{"compound": "monoclinic sodium hydroxide", "space_group": "P2₁/m, No. 11", "system": "+2% biaxial strain in the (001) plane", "method": "r²SCAN", "remark": "without LO-TO splitting", "highest Γ-point phonon frequency [cm^-1]": 3803}
{"compound": "monoclinic Ba1 O3 P1", "space_group": "P2₁/c, No. 14", "method": "r²SCAN", "theoretical lowest direct bandgap [eV]": 5.765}
{"compound": "cubic molybdenum (Mo)", "space_group": "Im3̄m, No. 229", "method": "LDA", "density of electronic states g(E) within roughly 0.2 eV on either side of the Fermi level [states/eV per atom]": 0.630, "mean Fermi velocity ⟨vF⟩ [10⁵ m/s]": 8.034}
{"compound": "famatinite-type Cu₃AsSe₄", "method": "vdW-DF-C09", "V/N [Å³ per atom]": 22.1}